Calculated properties

Task: estimate the r2SCAN+rVV10 result for the reaction Si-N + NH3 → Si-NH2 + H-N of one molecule with one Si-N bond in hydrogenated amorphous silicon carbonitride (SiCN:H) with 21% H (modelled as Si46N32C26H28) (at one 1.81 Å bond picked as typical, with the attacked Si bonded to 3 N and 1 C, and the leaving N to 3 Si at angles of 113° and 121° to the bond, at the transition state) (remark: the glass is a bond-switching model; other bonds change too; the search may have missed a lower form).
Answer: q_Bader(attacked Si) 2.93 e, Bader charge on the leaving N atom -2.00 e, Bader charge on the N atom of the molecule -1.46 e and QTAIM charge of the transferred H atom 0.47 e

Task: estimate the r2SCAN+rVV10 result for the reaction Si-Si + H2O → Si-OH + H-Si of one molecule with one Si-Si bond in hydrogenated a-SiC containing 42 atom % H (Si40C44H60 supercell) (at one 2.39 Å bond picked for a low transition state, with the attacked Si bonded to 2 C and 2 Si, and the leaving Si to 1 H, 2 C and 1 Si at angles of 98°, 116° and 116° to the bond, in the product) (remark: the glass is a bond-switching model).
Answer: q_Bader(attacked Si) 2.23 e, Bader charge on the leaving Si atom 2.72 e, Bader charge on the O atom of the molecule -1.43 e and QTAIM charge of the transferred H atom -0.68 e

Task: estimate the r2SCAN+rVV10 result for the reaction Si-N + NH3 → Si-NH2 + H-N of one molecule with one Si-N bond in amorphous-phase Si4O5N2 (at one 1.76 Å bond picked as typical, with the attacked Si bonded to 3 O and 1 N, and the leaving N to 3 Si at angles of 111° and 119° to the bond, before the molecule comes) (remark: a learned potential made the glass).
Answer: q_Bader(attacked Si) 3.22 e and Bader charge on the leaving N atom -2.31 e

Task: estimate the r2SCAN+rVV10 result for the reaction Si-C + H2O → Si-OH + H-C of one molecule with one Si-C bond in amorphous SiCN:H with a hydrogen content of 39 at.% (simulation cell Si36N22C28H54) (product of attack on Si (linked to 3 N, 1 C) with C leaving (linked to 2 H, 2 Si, at 107°/110°/115° to the bond), for one representative linkage of 1.89 Å) (remark: the glass is a bond-switching model).
Answer: q_Bader(attacked Si) 3.11 e, Bader charge on the leaving C atom -0.67 e, Bader charge on the O atom of the molecule -1.44 e and QTAIM charge of the transferred H atom 0.01 e

Q: What does r2SCAN+rVV10 give for the reaction Si-O + HCl → Si-Cl + H-O of one molecule with one Si-O bond in organosilicate glass (SiCOH) with CH3/Si = 2/3 (Si27C18O45H54 model) (reactant geometry with the molecule by one typical bond, r(Si–O) = 1.62 Å, θ(Si–O–Si) = 145°, CN(attacked Si) = 4 O, CN(leaving O) = 2 Si) (remark: the glass is a bond-switching model)?
A: The q_Bader(attacked Si) is 3.27 e, the Bader charge on the leaving O atom is -1.64 e, the Bader charge on the Cl atom of the molecule is -0.37 e and the QTAIM charge of the transferred H atom is 0.36 e.

Q: What does r2SCAN+rVV10 give for the reaction Si-O + H2O → Si-OH + H-O of one molecule with one Si-O bond in amorphous Si40O70 cell representing SiOₓ at x = 1.75 (reactant geometry with the molecule by one typical bond, r(Si–O) = 1.63 Å, θ(Si–O–Si) = 139°, CN(attacked Si) = 4 O, CN(leaving O) = 2 Si) (remark: the glass is a bond-switching model)?
A: The q_Bader(attacked Si) is 3.26 e, the Bader charge on the leaving O atom is -1.63 e, the Bader charge on the O atom of the molecule is -1.24 e and the QTAIM charge of the transferred H atom is 0.62 e.

Q: What does r2SCAN+rVV10 give for the reaction Si-O + HBr → Si-Br + H-O of one molecule with one Si-O bond in Si22C22O33H66 model of organosilicate glass (SiCOH) with a methyl-to-silicon ratio of 1 (at one 1.65 Å bond picked for a low product, with the attacked Si bonded to 3 O and 1 C, and the leaving O to 2 Si at an angle of 128° to the bond, with the molecule beside it, before it reacts) (remark: the glass is a bond-switching model)?
A: The q_Bader(attacked Si) is 3.14 e, the Bader charge on the leaving O atom is -1.64 e, the Bader charge on the Br atom of the molecule is -0.16 e and the QTAIM charge of the transferred H atom is 0.18 e.

Q: What does r2SCAN+rVV10 give for the reaction Si-H + H2S → Si-SH + H2 of one molecule with one Si-H bond in hydrogenated amorphous silicon nitride (SiN:H) with 20% H (modelled as Si44N62H26) (at one 1.48 Å bond picked as typical, with the attacked Si bonded to 2 H and 2 N, and the leaving H to 1 Si, before the molecule comes) (remark: the glass is a bond-switching model)?
A: The q_Bader(attacked Si) is 2.86 e and the Bader charge on the leaving H atom is -0.66 e.

Task: estimate the r2SCAN+rVV10 result for the reaction Si-O + NH3 → Si-NH2 + H-O of one molecule with one Si-O bond in ordinary-density a-SiO2 constructed with a bond-switching algorithm (after reaction at a typical 1.62 Å bond between the Si under attack (4 O neighbors) and the leaving O (2 Si neighbors, bond angle 157°)) (remark: the glass is a bond-switching model).
Answer: q_Bader(attacked Si) 3.24 e, Bader charge on the leaving O atom -1.46 e, Bader charge on the N atom of the molecule -1.63 e and QTAIM charge of the transferred H atom 0.65 e

Task: estimate the r2SCAN+rVV10 result for the reaction Si-O + H2O → Si-OH + H-O of one molecule with one Si-O bond in non-crystalline SiO2 with 1 mol of OH per 6 mol of Si (simulation cell Si36O75H6) (product of attack on Si with 4 O ligands, at one bond of length 1.63 Å selected for a low TS, leaving O attached to 2 Si at 138° relative to the bond) (remark: the glass is a bond-switching model).
Answer: q_Bader(attacked Si) 3.26 e, Bader charge on the leaving O atom -1.52 e, Bader charge on the O atom of the molecule -1.45 e and QTAIM charge of the transferred H atom 0.69 e

Task: estimate the r2SCAN+rVV10 result for the reaction Si-O + H2O → Si-OH + H-O of one molecule with one Si-O bond in amorphous Si40O40N18C10H14 cell representing SiOCN with 11 at.% H (state: product, site: one bond picked for low ETS, r = 1.65 Å, attacked Si coordination: 2 O + 2 N, leaving O coordination: 2 Si at 134° to the bond) (remark: the glass is a bond-switching model).
Answer: q_Bader(attacked Si) 3.19 e, Bader charge on the leaving O atom -1.49 e, Bader charge on the O atom of the molecule -1.48 e and QTAIM charge of the transferred H atom 0.68 e

Q: What does r2SCAN+rVV10 give for the reaction Si-CH3 + HF → Si-F + CH4 of one molecule with one Si-CH3 bond in carbon-doped oxide (SiCOH) with one CH3 for every three Si (amorphous Si30C10O55H30 model) (pre-reactive complex, single site picked for low TS energy, d(Si–C) = 1.83 Å, attacked Si coordination 3 O + 1 C, leaving C coordination 3 H + 1 Si, angles to the bond at C = 109°, 111°, 113°) (remark: the glass is a bond-switching model)?
A: The q_Bader(attacked Si) is 3.15 e, the Bader charge on the leaving C atom is -0.81 e, the Bader charge on the F atom of the molecule is -0.80 e and the QTAIM charge of the transferred H atom is 0.75 e.

Q: What does r2SCAN+rVV10 give for the reaction Si-C + H2O → Si-OH + H-C of one molecule with one Si-C bond in bridged organosilica glass (SiCOH) with 25% CH2 and 75% O bridges (simulated as Si32C16O48H32) (at one 1.87 Å bond picked for a low product, with the attacked Si bonded to 2 O and 2 C, and the leaving C to 2 H and 2 Si at angles of 107°, 111° and 116° to the bond, at the transition state) (remark: the glass is a bond-switching model)?
A: The q_Bader(attacked Si) is 3.07 e, the Bader charge on the leaving C atom is -1.27 e, the Bader charge on the O atom of the molecule is -1.34 e and the QTAIM charge of the transferred H atom is 0.42 e.

Task: estimate the r2SCAN+rVV10 result for the reaction Si-F + NH3 → Si-NH2 + HF of one molecule with one Si-F bond in fluorinated silicate glass (SiOF) containing 7 at.% F (Si36F8O68 cell) (at one 1.58 Å bond picked for a low transition state, with the attacked Si bonded to F at 1.58, O at 1.60, O at 1.61 and O at 1.62 Å, and the leaving F to Si at 1.58 Å, the 2nd of 2 such, with the molecule beside it, before it reacts) (remark: the glass is a bond-switching model).
Answer: q_Bader(attacked Si) 3.27 e, Bader charge on the leaving F atom -0.86 e, Bader charge on the N atom of the molecule -1.32 e and QTAIM charge of the transferred H atom 0.46 e

Q: What does r2SCAN+rVV10 give for the reaction Si-O + H2O → Si-OH + H-O of one molecule with one Si-O bond in amorphous SiOₓ with x = 1.5 (modelled as Si44O66) (at one 1.65 Å bond picked for a low transition state, with the attacked Si bonded to 3 O and 1 Si, and the leaving O to 2 Si at an angle of 121° to the bond, with the molecule beside it, before it reacts) (remark: the glass is a bond-switching model)?
A: The q_Bader(attacked Si) is 2.35 e, the Bader charge on the leaving O atom is -1.64 e, the Bader charge on the O atom of the molecule is -1.24 e and the QTAIM charge of the transferred H atom is 0.63 e.

Q: What does r2SCAN+rVV10 give for the reaction Si-C + HBr → Si-Br + H-C of one molecule with one Si-C bond in amorphous Si28B24N54C8H10 cell representing SiBCN with 8 at.% H (at one 1.89 Å bond picked for a low transition state and as typical, with the attacked Si bonded to 2 N and 2 C, and the leaving C to 1 B and 3 Si at angles of 81°, 103° and 115° to the bond, in the product) (remark: the glass is a bond-switching model; other bonds change too; the molecule splits at another bond first)?
A: The q_Bader(attacked Si) is 2.84 e, the Bader charge on the leaving C atom is -2.02 e, the Bader charge on the Br atom of the molecule is -0.68 e and the QTAIM charge of the transferred H atom is -0.06 e.